Compound & Space group & System & Method & Remark & Result \\
\hline
KC(100) slab & Immm & 11.7 Å slab & PBE+D3(BJ) & - & electron affinity (EA) 0.98 eV \\
Ca$_3$MgTe$_8$ & R-3 & - & DFT-PBEsol & doubtful & electron band mass 0.59 mₑ \\